At the r2SCAN on r2SCAN+rVV10 geometries level, a freestanding (001)-oriented tetragonal ZrO$_{2}$ (P42/nmc) thin film with a thickness of 6 cation layers (indexed on a 3.6 × 3.6 × 5.2 Å cell, with 1 HCl taken up on each face per 26 Å² cell) (remark: not checked against measurements) shows a bulk energy of the parent phase with respect to monoclinic P21/c bulk of 79.8 meV per cation.

At the one-shot HSE06 on r2SCAN+rVV10 orbitals and geometries level, a freestanding (112)-oriented tetragonal Hf$_{0.5}$Zr$_{0.5}$O$_{2}$ (P42/nmc) thin film with a thickness of 8 cation layers (indexed on a 3.6 × 3.6 × 5.2 Å cell, Hf and Zr in alternate planes, with 2 H2O taken up on each face per 37 Å² cell) (remark: not checked against measurements) shows a bulk energy of the parent phase with respect to monoclinic P21/c bulk of 125.9 meV per cation.

According to LDA on r2SCAN+rVV10 geometries, an isolated slab with 6 metal-atom layers built from bulk ferroelectric Pca21 HfO$_{2}$ in the (001) orientation (polar axis c, with 2 × (O added as a peroxide) on each face per 26 Å² cell, faces named by its polarization as cut) (remark: not checked against measurements) has a bulk energy of the parent phase with respect to monoclinic P21/c bulk of 48.6 meV per cation.